DFT results

Rh3Sn7 [#229] by r²SCAN (remark: metallic, and in good metals electrons carry most of the heat) -> bulk/shear modulus ratio 2.24, speed of longitudinal sound waves 4.41 km s⁻¹, shear-wave speed c_s 2.34 km s⁻¹, mean sound velocity v_m 2.61 km s⁻¹, Debye characteristic temperature 282 K, amorphous limit of the lattice thermal conductivity 0.67 W m⁻¹ K⁻¹
MgCo6As3P [#38] by r²SCAN -> free-carrier plasma frequency 1.41 eV, √⟨v_F²⟩ 1.77 ×10⁵ m/s, ρ_0λ product 48.3 ×10⁻¹⁶ Ω m², lowest free-carrier plasma energy 0.44 eV, highest plasma frequency ω_p in any direction 2.15 eV, best-axis ρλ 22.4 ×10⁻¹⁶ Ω m²
Pd8AlTe2 [#12] by r²SCAN -> mean Bader charge on palladium atoms -0.32 e, mean Bader charge on aluminum atoms 1.94 e, mean Bader charge on tellurium atoms 0.31 e
Ba2CaAg2CuF14 [#15] by r²SCAN -> effective mass of electrons 44.00 m0